DFT results

formula & space group & method & remark & energy of mixing from Ni2AuIn and Ag2AuIn in the Fm-3m structure [meV/atom] \\
\hline
NiAg7Au4In4 & P-43m & r²SCAN & doubtful: the cell and its end members may not have kept one structure & 16.89 \\